DFT results

| Formula | Space group | Method | Remark | Calculated density [g/cm3] | experiment |
|---|---|---|---|---|---|
| Ni₃Cu | Cmmm | r2SCAN meta-GGA | - | 9.21 | - |
| Ag₃F₂ | I4/mmm | r2SCAN meta-GGA | - | 8.59 | - |
| HfNb₂Al | P4/mmm | r2SCAN meta-GGA | elastically unstable | 8.85 | - |
| AgSnSbTe3 | P21/m | r2SCAN+rVV10 | - | 6.74 | - |
| GaNb₃O₉ | Pmc2₁ | r2SCAN meta-GGA | - | 5.21 | - |
| Ca₂AuZn₃Ge₄ | P4̄m2 | r2SCAN meta-GGA | - | 6.54 | - |
| CaZn₂Bi₂ | P3̄m1 | r2SCAN+rVV10 | - | 7.27 | - |
| Ca₂PtZn₄Ga₃ | P4̄m2 | r2SCAN meta-GGA | - | 6.63 | - |
| Mn₂Ru | Fd3̄m | r2SCAN meta-GGA | - | 8.83 | - |
| BaAu₂Sn₂ | P4/nmm | r2SCAN meta-GGA | - | 9.70 | - |
| Sr₆CuGa | Amm2 | r2SCAN meta-GGA | elastically unstable | 2.94 | - |
| NiPtCuIn | F-43m | r2SCAN meta-GGA | elastically unstable | 12.5 | - |
| SrMnF₄ | I4₁/a | r2SCAN+U | elastically unstable | 4.12 | - |
| TiV(PO₄)₃ | R3c | r2SCAN meta-GGA | - | 2.86 | - |
| Na₂H₂P₂O₇ | Fddd | r2SCAN meta-GGA | - | 2.58 | - |
| La2PtCuSn4 | Amm2 | r2SCAN meta-GGA | - | 8.43 | - |
| TiVW4 | C2/m | r2SCAN meta-GGA | - | 14.9 | - |
| C₁₂H₂₂Au₂Cl₆F₄P₂ | C2/m | r2SCAN+rVV10 | - | 2.61 | - |
| La₂Cu₄GaSn₃ | P4̄m2 | r2SCAN meta-GGA | - | 7.71 | - |
| Pt₁₂Si₅ | I4/m | r2SCAN meta-GGA | - | 16.4 | density 16.11 g/cm³ (β, Ni12P5 type) |
| BaPt₂BiSb | P2₁/m | r2SCAN+rVV10 | - | 11.5 | - |
| Sr2BiZrO6 | P21/c | r2SCAN meta-GGA | - | 6.46 | - |
| RhPdZnGa | F4̄3m | r2SCAN meta-GGA | elastically unstable | 10.4 | - |
| C15H19IN2O4S2 | P1 | r2SCAN+rVV10 | - | 1.81 | - |
| NiPd₂Pt₅ | I4/mmm | r2SCAN meta-GGA | - | 17.6 | - |
| Sr₂CoReO₆ | R3̄ | r2SCAN+U | - | 6.94 | - |
| La₅Rh₂Ga | I4/mcm | r2SCAN meta-GGA | elastically unstable | 7.23 | - |
| SrTe₂O₆ | P312 | r2SCAN meta-GGA | - | 5.25 | - |
| Ag₅Cu₃F₁₂ | P6̄2m | r2SCAN meta-GGA | - | 6.03 | - |
| Sc2HfCo9 | R-3m | r2SCAN meta-GGA | - | 8.41 | - |
| ZrSnGe2O7 | C2 | r2SCAN meta-GGA | - | 5.16 | - |
| Ag₃TeF₈ | C222 | r2SCAN meta-GGA | - | 4.48 | - |